Q: What does r2SCAN+rVV10 give for monoclinic MgSc2WTe6 (space group C2/m, No. 12)?
A: The formation energy from the elements is -0.81 eV per atom.

Q: What does r²SCAN give for tetragonal Ir3Cu5 (space group P4/mmm, No. 123)?
A: The formation energy from the elements is 0.03 eV per atom.

Task: estimate the r²SCAN result for Si3B10C (space group Cm).
Answer: formation energy from the elements 0.03 eV per atom

Q: What does r2SCAN+U give for monoclinic CoPd2ZrO6 (space group C2/c, No. 15)?
A: The formation energy from the elements is -1.67 eV per atom.